{"compound": "pristine Ru(0001)", "system": "surface Ru atom (bonded to 9 Ru, and to 2 C of the adsorbate; level with the adsorbate-free surface's top heavy atom; one of 3 alike) beside the adsorbed product of the step RuCp2 → Ru(C5H5)* + C5H5*, adsorbed at a surface density of 0.99 × 10¹⁴ per cm²", "method": "PBEsol ΔSCF on r²SCAN+rVV10 geometries", "remark": "its lab check passed, but had no case like this; the product may have lower forms", "E_B(Ru 3d5/2) (E_F = 0, calibrated to one experimental line) [eV]": 279.74, "E_B(Ru 3d5/2) − E_B(substrate Ru 3d5/2) [eV]": -0.25}